[HSE06 ΔSCF on r²SCAN+rVV10 geometries] dehydrated amorphous SiO2 surface exposing strained silicon atoms and bearing 1.4 free OH groups per square nanometer, surface O atom (bonded to H and Si, and to Hf of the adsorbate; 0.2 Å above the adsorbate-free surface's top heavy atom) beside reacted HfF4 (split into F2Hf (on O) and 2 × F (on Si)), adsorption density 0.69 nm⁻² (remark: its lab check passed, but had no case like this; one small patch, and a learned potential made the glass; the surface is metastable, as it has a lower form; other products may be lower): core-level O 1s binding energy (from the vacuum level of the adsorbate-free surface, calibrated to one measured line) = 539.72 eV, core-level O 1s binding-energy shift (relative to the substrate's own line) = 1.56 eV
[scalar-relativistic MP2] an isolated pair of neutral Kr and W atoms, lowest electronic state found, relative to the separate atoms (remark: not checked against measurements; lacks spin-orbit coupling, which matters here): interaction energy (1.1 Å apart) = 142.5 eV, interaction energy (1.2 Å apart) = 93.35 eV, interaction energy (1.3 Å apart) = 62.25 eV, interaction energy (1.4 Å apart) = 42.05 eV, interaction energy (1.5 Å apart) = 28.04 eV, interaction energy (1.6 Å apart) = 18.68 eV
[PBE0-D3(BJ)//ωB97X-D3(BJ)] gas-phase dissociative electron attachment e⁻ + Zr(CH2SiMe3)Cl3 → Zr(CH2SiMe3)Cl2⁻ + Cl (remark: not checked against measurements; a ground state's spin is unsure): thermochemical threshold energy at 0 K = 4.02 eV
[r²SCAN molecular dynamics] fluorinated monoclinic HfO2(-111), with 18.3 F per nm², one impact of a neutral 35 eV Ar atom, incident along the normal, on a line that passes 1.14 Å from F 1.0 Å above the top and 1.30 Å from Hf 0.5 Å below the top, slab at 0 K, depths below the host's highest atom, negative above it (remark: one trajectory, not a mean): depth of the projectile (at 29 fs) = -0.83 Å, depth of the projectile (at 39.8 fs) = -0.26 Å, depth of the projectile (at 78.3 fs) = -0.39 Å, depth of the projectile (at 107.6 fs) = -1.56 Å, depth of the projectile (at 121.3 fs) = -2.19 Å, depth of the projectile (at 148.2 fs) = -3.45 Å
[CCSD(T)//ωB97X-D3(BJ)] gas-phase dissociative ionization e⁻ + LaCl2(NMe2) → LaCl2 + NMe2⁺ + 2 e⁻ (remark: not checked against measurements; a ground state's spin is unsure; the ion is taken intact, though it has a lower isomer): thermochemical threshold energy at 0 K = 12.75 eV
[ωB97M-V//ωB97X-D3(BJ)] gas-phase dissociative electron attachment e⁻ + TiCp(NH2) → TiCp + NH2⁻ (remark: not checked against measurements; a ground state's spin is unsure): thermochemical threshold energy at 0 K = 3.60 eV
[r²SCAN+rVV10] a free-standing (101) film of 6 cation layers cut from polar orthorhombic (Pca21) ZrO2, polar axis c, with 3 H2O taken up on each face and 1 × (H⁺ taken off on the positive face and H⁺ added on the negative face) per 37 Å² cell (remark: not checked against measurements): mean bond length of H2O bound to 1 cation (at the polarization's negative face) = 2.39 Å, mean Bader charge of H2O bound to 1 cation (at the polarization's negative face) = 0.00 e
[B3LYP-D4/C-PCM] SiH2(SiH3)-H + F⁻ (aqueous Si-H cleavage, Si cluster model), extra explicit waters: 3, etchant: 1 M, mechanism: associative (remark: this method missed its lab check): Gibbs energy rise at 25 °C (between the two points that set ωB97M-V's barrier) = 122.4 kJ/mol
[HSE06 on r²SCAN+rVV10 geometries] self-standing TiO2(001) film of 2 cationic layers derived from the bulk brookite structure, hkl relative to a 9.2 Å × 5.4 Å × 5.1 Å cell, unpassivated (remark: not checked against measurements; the film left that phase as it relaxed, and what it became depends on the search; these methods wrongly put other TiO2 phases below rutile): energy relative to the bulk rutile (P42/mnm) phase = 349.1 meV per cation
[RPBE ΔSCF on r²SCAN+rVV10 geometries] bare RuAl(110), C atom (in CH3Ga; bonded to 3 H and Ga) of reacted GaMe3 (split into CH3Ga (on Ru), CH3 (on Ru) and CH3 (on Al and Ru)), coverage 1.00 per nm² (remark: not checked against measurements; other products may be lower): core-level C 1s binding-energy shift (relative to C bonded to 3 H and Ga in gaseous GaMe3, after adding the adsorbate-free surface's work function) = -1.08 eV
[PBE0-D3(BJ)/SMD//B3LYP-D4 with 12 explicit outer waters] the aqueous equilibrium [Y(OH)(H2O)7]²⁺ ⇌ [Y(OH)2(H2O)5]⁺ + H2O + H⁺ (remark: the same calculation in ωB97M-V/SMD missed its lab check; the method's mean absolute error on like measurements is 2.2 log units): pKa at 25 °C = 5.8
[r²SCAN ΔSCF on r²SCAN+rVV10 geometries] pristine (010) facet of Pnma NiSi (smallest lattice constant b), surface Ni atom (bonded to 4 Si, and to S of the adsorbate; 0.2 Å above the adsorbate-free surface's top heavy atom) beside intact adsorbed MeSH, adsorption density 0.89 nm⁻² (remark: its lab check passed, but had no case like this; the thin slab distorts; the surface is metastable, as it has a lower form; at best metastable, as a reacted form is lower): core-level Ni 2p3/2 binding-energy shift (relative to the substrate's own line) = -0.67 eV, initial-state part of the Ni 2p3/2 shift (relative to the substrate's own line) = -0.63 eV, final-state (screening) part of the Ni 2p3/2 shift (relative to the substrate's own line) = -0.04 eV